First-principles data

According to HSE06, CePtCl6 (C2/m) has a computed band gap of 1.99 eV.
According to HSE06, Sc4SiTeSe2 (P2/m) has a computed band gap with spin-orbit coupling of 0.00 eV.
At the r²SCAN level, Sr3Cu2Sn7 (Cmmm) shows a volume of 26.6 Å³/atom.
According to r²SCAN, Li2SrOs2O7 (I4/mmm) has a field gradient Vzz (Li) of 0.25 ×10²¹ V/m², a field gradient's asymmetry (Li) of 0.01, a quadrupole coupling size (Li) of 0.239 MHz, a highest NQR line (Li) of 0.119 MHz, a field gradient Vzz (Sr) of 0.49 ×10²¹ V/m² and a field gradient's asymmetry (Sr) of 0.11.
According to HSE06, orthorhombic Ba2MgBi2 (Cmc2_1) has a computed band gap of 0.95 eV.
According to r²SCAN, orthorhombic TiV4Al (Cmmm) has a volume of 14.8 Å³/atom.
At the r²SCAN+rVV10 level, SrGa2I6 (R3) shows a mean electron effective mass of 1.40 m_e.
According to r²SCAN, tetragonal Mg15In4Al (P4/mmm) (remark: metallic, and in good metals electrons carry most of the heat) has a bulk over shear modulus of 1.90, a longitudinal sound speed of 4.90 km/s, a transverse sound speed of 2.72 km/s, a mean sound speed of 3.03 km/s, a Debye temperature of 322 K and a minimum lattice thermal conductivity of 0.73 W/(m K).
According to r²SCAN shifted to the HSE06 gap, monoclinic LaAsP4 (P2_1/m) has a computed onset above band gap of 0.82 eV, an onset of direct absorption at 10 per μm of 2.19 eV, a direct absorption at 589 nm of 9.0 per μm and an efficiency of an ideal solar cell 0.5 μm thick by direct absorption of 9.9 %.
At the r²SCAN level, tetragonal Tm2CdGe2 (P4/mbm) shows a plasma frequency of 3.12 eV, a rms Fermi velocity of 5.53 ×10⁵ m/s, a resistivity times mean free path of 29.4 ×10⁻¹⁶ Ω m², a lowest plasma frequency of 2.85 eV, a highest plasma frequency of 3.60 eV and a resistivity times mean free path along best axis of 20.5 ×10⁻¹⁶ Ω m².
According to r²SCAN, cubic TiVMoPt (F-43m) has a states at the Fermi level per eV per atom of its element (Ti 3d) of 0.80, a states at the Fermi level per eV per atom of its element (V 3d) of 2.42, a states at the Fermi level per eV per atom of its element (Mo 4d) of 0.33 and a states at the Fermi level per eV per atom of its element (Pt 5d) of 0.64.
According to r²SCAN+rVV10, C14H19N3 (P21) has an elastic constant (C46) of 0.1 GPa.
According to r²SCAN shifted to the HSE06 gap, CsRhF5 (Imma) has a computed onset above band gap of 0.70 eV, an onset of direct absorption at 10 per μm of 3.39 eV, a direct absorption at 589 nm of 0.00 per μm and an efficiency of an ideal solar cell 0.5 μm thick by direct absorption of 2.1 %.
At the r²SCAN+rVV10 level, monoclinic CrPSeS3 (C2/m) shows a mean electron effective mass of 1.20 m_e.
According to r²SCAN, orthorhombic W5MnIr6 (Immm) has a mean Bader charge (W) of 0.93 e, a mean Bader charge (Mn) of 0.79 e and a mean Bader charge (Ir) of -0.90 e.
According to r²SCAN, Nb4SiBi2 (I4/mcm) has a field gradient Vzz (Bi) of 10.9 ×10²¹ V/m², a field gradient's asymmetry (Bi) of 0.96, a quadrupole coupling size (Bi) of 111 MHz and a highest NQR line (Bi) of 17.0 MHz.